Simulation summary

Compound, Space group, Theory, Remark, Formation energy [eV/atom]
Hg3Zn4Se7, I-4m2, PBEsol, -, -0.4
TiCr3Al2, P4/mmm, MS1, doubtful: it includes the strain energy of another functional's geometry, -0.1
CGe2Si2, Cm, HSE06, -, 0.3
HfN4Ta2Zr, Pmm2, vdW-DF3-opt2, doubtful: it includes the strain energy of another functional's geometry, -1.6
CuLuO2Y, I4mm, HSE06, -, -2.4
N3TaVZr, P-6, PBEsol, -, -1.3
CuAu-ordered AlCuSe2, -, PBEsol, -, -0.6
Al5N3P2, R3m, r²SCAN, -, -0.9
As2B3InPSb, Pm, PET-MAD-S 1.6 (machine-learned potential), -, 0.2
BaSi2SrZn2, P-3m1, r²SCAN, -, -0.5
Ti2Sn, Cmmm, RPA@r2SCAN, -, -0.4
Ca3S2Se, P-3m1, MS-B86bl, -, -2.1
Ba4CaTe5, R-3m, r2SCAN+SOC, doubtful: it includes the strain energy of another functional's geometry, -2.1
N4S5, P21, optB86b-vdW, doubtful: it includes the strain energy of another functional's geometry, 0.5
Cd4MgO5, I4/m, HSE06, -, -1.3
Sn3SSe5, P3m1, optB88-vdW, -, -0.4
HfMg3Sc6Ti2, Cmmm, HSE06, -, 0.0
MgO6Zn5, P3m1, r²SCAN, -, -1.8
Mo2IrRh, Pmm2, vdW-DF2, doubtful: it includes the strain energy of another functional's geometry, -0.1
ZrRuNiGa, F-43m, optB88-vdW, -, -0.5
CuLaSi3, I4mm, PET-MAD-S 1.6 (machine-learned potential), -, -0.4
AsMn2, P4/nmm, PET-OMat-S (machine-learned potential), -, -0.2
Ge3Sb2SeTe5, R3m, HSE06, doubtful: it includes the strain energy of another functional's geometry, -0.1
CaCu2Te2, P-3m1, PBEsol, -, -0.6